DFT (r2SCAN) run on Pd8Ni3Pt (No. 1), under uniaxial strain of +0.8% in the [100] direction finished: volume = 14.2 Å³ per atom